Task: estimate the r²SCAN result for a (100)-oriented surface of GeSiO₄ (P-42₁m, no. 113) (6.5 Å slab) (remark: doubtful: it includes the strain energy of another functional's geometry).
Answer: surface energy per unit area 1.26 J/m²

Q: What does MACE-MPA-0 (machine-learned potential) give for a (110)-oriented surface of NiPtCoRu (P4mm, no. 99) (5.6 Å slab)?
A: The surface energy per unit area is 2.31 J/m².

Task: estimate the MACE-MPA-0 (machine-learned potential) result for a (100)-oriented surface of Al₄Sr (I4/mmm, no. 139) (4.4 Å slab).
Answer: surface energy per unit area 0.85 J/m²

Q: What does r²SCAN+D3(BJ) give for a (010)-oriented surface of Zn₂Cd₃S₅ (Cm, no. 8) (8.1 Å slab) (remark: doubtful: it includes the strain energy of another functional's geometry)?
A: The surface energy per unit area is 0.58 J/m².

Q: What does RPBE give for the (110) surface of KNaAu2 (P4/mmm) (5.3 Å film)?
A: The surface energy per unit area is 0.26 J/m².

Q: What does DFT-LDA give for a (100)-oriented surface of NiIrSi₂ (Pmn2₁, no. 31) (5.2 Å slab) (remark: doubtful: it includes the strain energy of another functional's geometry)?
A: The surface energy per unit area is 2.45 J/m².

Task: estimate the AM05 result for a (100)-oriented surface of HInO₂ (Pmn2₁, no. 31) (4.9 Å slab) (remark: doubtful: it includes the strain energy of another functional's geometry).
Answer: surface energy per unit area 1.37 J/m²

Task: estimate the PET-OMat-S (machine-learned potential) result for the (110) surface of TaNb3 (Fm-3m) (4.6 Å film).
Answer: surface energy per unit area 2.12 J/m²

Q: What does GGA-PBEsol give for the (010) surface of MgZnO2 (C2/m) (6.0 Å film)?
A: The surface energy per unit area is 1.86 J/m².

Q: What does DFT-LDA give for the (11-20) surface of AlCu (R-3m) (9.6 Å film) (remark: doubtful: it includes the strain energy of another functional's geometry)?
A: The surface energy per unit area is 1.38 J/m².

Q: What does GGA-PBEsol give for a (100)-oriented surface of Si₃CGe₂ (I-4m2, no. 119) (5.4 Å slab)?
A: The surface energy per unit area is 1.09 J/m².

Q: What does r²SCAN give for a (100)-oriented surface of AlGa (C2/m, no. 12) (9.5 Å slab) (remark: doubtful: it includes the strain energy of another functional's geometry)?
A: The surface energy per unit area is 0.67 J/m².